Mn2NiIn3 (P4/mmm) was studied in LDA, where its magnetic moment per atom equals 1.04 μ_B/atom.

Within r2SCAN+SOC, Co5Pd (No. 164) is found to have a magnetic moment per atom of 1.58 μ_B/atom.

Ru3Co3Ni (I4mm) (-4.5% biaxial strain in the (001) plane) was studied in HSEsol (remark: doubtful: the cells may be in different spin or electronic states, so their differences needn't come from the stated change), where its magnetic moment per atom equals 1.19 μ_B/atom.

Within HSE06, RbMnSb (No. 129) (constrained to the RbMnAs lattice) is found to have a magnetic moment per atom of 0.00 μ_B/atom.